Calculated properties

tetragonal Hg4S3Te in I-42m, biaxially strained by +2.4% in the (001) plane
functional: PBE
E_strained − E_unstrained: 3.721 meV/atom
average in-plane normal stress (+ tensile, − compressive): 0.820 GPa

monoclinic Cd4CaBaSb4 in P2/m, +4.5% strain along the [010] axis, no transverse cell relaxation
functional: PBE
E_strained − E_unstrained: 12.69 meV/atom
axial stress under uniaxial loading (tensile positive): 2.756 GPa

cubic perovskite NbBaO3, shear strain of +3% between the [110] and [001] directions
functional: MACE-MPA-0 (machine-learned potential)
E_strained − E_unstrained: 2.310 meV/atom
τ: 1.737 GPa

NaLiC2 in Imm2, +3% biaxial strain in the (010) plane, other dimensions held
functional: PBE
E_strained − E_unstrained: 3.183 meV/atom
average in-plane normal stress (+ tensile, − compressive): 1.491 GPa

tetragonal AlIn2As3 in I-4m2, -3% uniaxial strain parallel to [110]
functional: rev-vdW-DF2
E_strained − E_unstrained: 3.726 meV/atom
axial stress under uniaxial loading (tensile positive): -1.423 GPa

rutile titanium(IV) oxide, +2% uniaxial strain parallel to [100]
functional: rigid-ion Morse (force field)
E_strained − E_unstrained: 3.315 meV/atom
axial stress under uniaxial loading (tensile positive): 5.063 GPa

Ba3HfTi2O9 in Amm2, +2.4% uniaxial strain along [001], other dimensions held
functional: SevenNet-l3i5+D3(BJ) (machine-learned potential)
E_strained − E_unstrained: 4.907 meV/atom
axial stress under uniaxial loading (tensile positive): 4.623 GPa

tetragonal Cu2YLaSb4 in P4mm, biaxially strained by -2.4% in the (110) plane
functional: SevenNet-l3i5 (machine-learned potential)
E_strained − E_unstrained: 8.615 meV/atom
average in-plane normal stress (+ tensile, − compressive): -2.486 GPa

monoclinic Ga3InO6 in Cm, biaxially strained by +0.5% in the (001) plane
functional: GFN1-xTB (tight binding)
E_strained − E_unstrained: 0.436 meV/atom
average in-plane normal stress (+ tensile, − compressive): 1.166 GPa

tetragonal IrRuGeSi in P4mm, biaxially strained by -0.5% in the (001) plane
functional: SevenNet-l3i5 (machine-learned potential)
E_strained − E_unstrained: 0.537 meV/atom
average in-plane normal stress (+ tensile, − compressive): -1.219 GPa

monoclinic Ti3SrBa2O9 in Pm, biaxially strained by -1.2% in the (001) plane
functional: rigid-ion Morse (force field)
remark: doubtful
E_strained − E_unstrained: 2.692 meV/atom
average in-plane normal stress (+ tensile, − compressive): -2.879 GPa

orthorhombic KSrVO4 (potassium strontium orthovanadate) in Pnma, biaxially strained by +3% in the (100) plane
functional: PBE
E_strained − E_unstrained: 8.531 meV/atom
average in-plane normal stress (+ tensile, − compressive): 2.962 GPa

rhombohedral GeSi3 in R3m, biaxially strained by -0.75% in the (0001) plane
functional: GFN1-xTB (tight binding)
E_strained − E_unstrained: 1.406 meV/atom
average in-plane normal stress (+ tensile, − compressive): -1.339 GPa

tetragonal GaFe3Mn3Ge in P4mm, biaxially strained by +0.75% in the (001) plane
functional: MACE-MPA-0 (machine-learned potential)
E_strained − E_unstrained: 0.343 meV/atom
average in-plane normal stress (+ tensile, − compressive): 0.567 GPa

PtPdGeSi in Pmn21, +2% uniaxial strain along [001], other dimensions held
functional: SevenNet-0 (machine-learned potential)
E_strained − E_unstrained: 3.476 meV/atom
axial stress under uniaxial loading (tensile positive): 3.416 GPa

LuN in Fm-3m, +1.6% biaxial strain in the (001) plane
functional: PET-OMat-S (machine-learned potential)
E_strained − E_unstrained: 7.792 meV/atom
average in-plane normal stress (+ tensile, − compressive): 5.624 GPa